- In2Rh(111) [Fm-3m], slab thickness = 3.6 Å: rMS-RPBEl (remark: doubtful) density of states within about 0.2 eV of the Fermi level 0.638 states/eV per atom
- Au4Ca3In2Zn2 [P-3m1], neutral Au self-interstitial (Au_i), pure-element reservoirs, 33-atom supercell: DFT-r2SCAN formation energy -0.23 eV